AmBr₂F in Cm by r²SCAN+rVV10 -> energy above the convex hull 0.0 meV/atom, energy of cohesion 4.22 eV per atom, density ρ 6.93 g cm⁻³, ΔE_f with SOC -2.633 eV per atom
Ca2PdO4 in Pbam, Ca vacancy by r²SCAN with HSE06 band edges -> PL band width W(300 K) for electron capture by the -1 state 0.44 eV